Calculated properties

Within HSE06 hybrid DFT, TiZrAs2 [No. 186] is found to have a density of states within about 0.2 eV of the Fermi level of 0.277 states/eV per atom.
Within N12, Pb2AlDyMg [No. 156] is found to have a formation energy of -0.02 eV per atom.
NaPSe2 [No. 166] was studied in r2SCAN meta-GGA, where its electron effective mass equals 0.17 electron masses.
Within DFT-LDA, MgCa2NSb [No. 123] is found to have a bulk modulus of 74 GPa.
Ta3W4Ti [Pmm2] was studied in r2SCAN meta-GGA, where its electron-phonon coupling constant λ equals 0.839 and its electrons' mean free path at 300 K equals 1.784 nm.
Within rVV10, MoZrSnSe6 [R3] (remark: without LO-TO splitting) is found to have a highest zone-center phonon of 230 cm⁻¹.
Ta4Nb2Mo3W3 [I4/mmm] was studied in HSEsol, where its volume equals 16.3 Å³ per atom.
Within r2SCAN meta-GGA, Sc2BiAsO6 [R3m] is found to have a volume of 14.7 Å³ per atom.
Ti3SSe5 [No. 156] was studied in HSE06+D3(BJ), where its formation energy equals -1.34 eV per atom.
AlAu2Mg [No. 194] was studied in DFT (PBEsol), where its phonon-limited resistivity at 300 K equals 5.7 μΩ cm.
Within r2SCAN meta-GGA, In2ScYN4 [No. 166] (-0.8% [0001] uniaxial strain) is found to have a volume of 12.8 Å³ per atom.
BiSc2SbSe4Te2 [No. 8] was studied in r2SCAN meta-GGA (remark: doubtful: it includes the strain energy of another functional's geometry), where its formation energy equals -1.06 eV per atom.
Ga2InP3 [No. 119] (under biaxial strain of +2.4% in the (001) plane) was studied in GFN1-xTB (tight binding), where its energy relative to the unstrained cell equals 7.956 meV/atom and its mean in-plane stress, positive in tension equals 2.209 GPa.
Within PBEsol+DMFT, TiP [No. 160] is found to have a largest lasting moment of a d shell in the paramagnet of 0.099 μB, a largest instantaneous moment of a d shell of 1.618 μB and a mass enhancement of the quasiparticles of 1.155.
Mo4W3Ta2 [No. 164] was studied in DFT (PBEsol), where its phonon-limited resistivity at 300 K equals 6.2 μΩ cm.
Within HSE06+BSE, Ti2PbSrO6 [No. 25] is found to have a refractive index at 589 nm with excitons of 2.512. When Pb0.5Sr0.5TiO3 (alloy) is measured, the refractive index is 2.27 (film, at 532 nm).